Simulation summary

We ran DFT (r2SCAN) on a Si dangling bond (backed by two N and one O) with Al in place of the Si near the interface of SiO2 on Si3N4 (within non-crystalline Si₃N₄, 0.7 Å from interface no. 2) (remark: one site in one model; shallow levels aren't counted; includes a wider rearrangement of the stack) and found that its stable defect charge at EF − EV = 0, with EV that of a-Si₃N₄ is 0.00 e and its stable charge state at the CBM of amorphous Si₃N₄ is -1 e.